Simulation summary

Formula & Space group & System & Method & Defect formation energy [eV] \\
\hline
Mg5Se2Te3 & C2/m, #12 & neutral point defect V(Mg) (site 3 of 3), 40-atom simulation cell, with respect to the elemental phases & DFT-r2SCAN & 3.5 \\